HSE gives near-interface V_O for SiO$_{2}$ on the polar c-plane faces of 4H-SiC (3.8 Å into the amorphous SiO2 from interface 2, the C face, (000-1), of 4H-SiC against SiO2, at a site bonded to 2 Si) (remark: one site in one model; shallow levels aren't counted) a trap charge state in equilibrium with E$_{F}$ at E$_{v}$ of 4H-SiC of 2 e and a lowest-formation-energy charge state at the 4H-SiC conduction band minimum of 0.00 e.